DFT results

Crystal	Symmetry	Theory	States at the Fermi level [per eV per atom]
Co₂Pd₆Cu intermetallic	Fmmm	DFT-r2SCAN	0.50
Ca2IrPt3Al4	P-4m2	DFT-r2SCAN	0.35
lanthanum palladium germanide (La₃Pd₄Ge₄)	Immm	DFT-r2SCAN	0.64
Sc₄AgAu₃ intermetallic	R3̄m	DFT-r2SCAN	0.60